First-principles data

[DFT-PBEsol] rhombohedral Be3 Mg1 S2 Se2 in R3m: formation energy from the elements = -0.9 eV/atom
[DFT-PBE] CuAu-I-type Ga2AsSb (remark: doubtful): modulus of rigidity (Hill average) = 27.81 GPa, E_Hill = 70.66 GPa, elastic stiffness constant C11 = 85.25 GPa, elastic stiffness constant C12 = 33.07 GPa, elastic stiffness constant C13 = 35.34 GPa, elastic stiffness constant C33 = 83.49 GPa
[DFT-r2SCAN] rhombohedral S1 Te1 Zn2 in R3m, under uniaxial strain of +2.25% in the [0001] direction: mean atomic volume = 24 A^3/atom
[DFT-PBEsol] orthorhombic S1 Se2 Zn3 in Cmc21: mean atomic volume = 21 A^3/atom
[MACE-MPA-0 (machine-learned potential)] monoclinic Fe1 K1 S1 Se1 in Cc (remark: not the ground state): formation energy from the elements = -0.7 eV/atom
[rev-vdW-DF2] molybdenite (molybdenum disulphide) in P63/mmc: density = 4.936 g cm⁻³, average nearest-neighbor distance = 2.412 Å, unit-cell parameter a = 3.171 Å, unit-cell edge length c = 12.37 Å, mean S-site bond distance (CN = 3) = 2.412 Å; vs lab value: density = 5.06 g/cm³ (molybdenite), a = 3.16, c = 12.295 Å (hexagonal MoS2 type)
[MACE-MPA-0 (machine-learned potential)] tetragonal Ni2 O6 Te1 in P42/mnm (remark: without LO-TO splitting): ω_max(Γ) = 639 cm^-1
[PET-OMat-S (machine-learned potential)] monoclinic Ni3 Pd1 Si4 in Pm: modulus of rigidity (Hill average) = 60.41 GPa, E_Hill = 160.7 GPa